Computed values

- orthorhombic ordered Sn0.4Ge0.6Se [Immm, no. 71]: revTPSS (remark: doubtful: it includes the strain energy of another functional's geometry) formation energy -0.33 eV per atom
- triclinic FeSeSN3Cl2 [P-1, no. 2]: r2SCAN+rVV10 crystallographic density Dx 3.165 g/cm³, average nearest-neighbor distance 1.815 angstrom, unit-cell edge length a 5.704 angstrom, b-axis length 6.833 angstrom, c 8.079 angstrom, mean distance between the iron site and the 2 closest atoms 1.834 angstrom
- cubic Ti3GeO [Pm-3m, no. 221], on the lattice of Ti3PbO: SevenNet-0 (machine-learned potential) VRH shear modulus G 33.46 GPa, Hill-averaged Young's modulus 89.85 GPa, c11 138.0 GPa, c12 73.84 GPa, c44 34.42 GPa, ν (Hill average) 0.343
- Ti2Ni4ZnAl [P-3m1], on the lattice of Hf2Ni4ZnAl: r²SCAN average nearest-neighbor distance 2.495 angstrom, mean distance between the titanium site and the 8 closest atoms 2.674 angstrom
- orthorhombic ordered Cd0.5Hg0.5S [Pna2_1, no. 33], +0.75% biaxial strain in the (001) plane: r²SCAN harmonic mean of the directional hole effective masses 0.249 m0, strain energy per atom 0.819 meV per atom, average of the two in-plane principal stresses (tension taken as positive) 0.681 GPa
- tetragonal Ca3YPt4 [I4/mmm, no. 139]: optB88-vdW (remark: doubtful: it includes the strain energy of another functional's geometry) formation energy -1.15 eV per atom
- orthorhombic Ni5IrGe3 [Amm2, no. 38]: PBEsol+DMFT largest local d moment surviving at long times in the paramagnet 0.054 μ_B, maximum short-time (τ = 0) d-shell moment 0.977 μ_B, m*/m_band 1.264
- Hf2ZrTiN4 [C2/m], -3% biaxial strain in the (100) plane: PET-MAD-S 1.6 (machine-learned potential) strain energy per atom 24.87 meV per atom, average of the two in-plane principal stresses (tension taken as positive) -12.09 GPa